Calculated properties

Ga2Al2GeO8 (C2/m) | DFT (PBEsol) | V/N: 10 Å^3/atom
potassium cesium sulfide K5CsS6 (Amm2) | DFT (PBE) | V/N: 33 Å^3/atom